{"formula": "Mg3WO5", "sg": "P-1", "case": "no spin", "xc": "r2SCAN+U", "heat of formation [eV/atom]": -2.52}
{"formula": "CuHg2InS4", "sg": "I-42m", "case": "temperature: 300", "xc": "Boltzmann equation in r2SCAN", "remark": "without scattering by electrons", "directionally averaged lattice contribution to the thermal conductivity at room temperature (DFT, r2SCAN) [W m⁻¹ K⁻¹]": 1.56, "smallest principal value of the lattice thermal conductivity tensor at room temperature from the Boltzmann transport equation with r²SCAN [W m⁻¹ K⁻¹]": 0.94, "ratio of maximum to minimum directional lattice thermal conductivity at room temperature from the Boltzmann transport equation with the r2SCAN functional": 1.97}